Simulation summary

Crystal & Symmetry & Method & Computed band gap [eV] \\
\hline
CdTi$_{4}$C$_{2}$P & P-6m2 & HSE06 & 0.00 \\